Computed values

amorphous InGaZnO4 of low density (5.53 g/cm³), O atom (bonded to 3 In at 2.08 to 2.13 Å), defect-free, quenched sample 8 by r²SCAN (remark: such values missed their lab check; a learned potential made the glass) → ¹⁷O QCC (C_Q) 3.87 MHz, EFG tensor asymmetry 0.66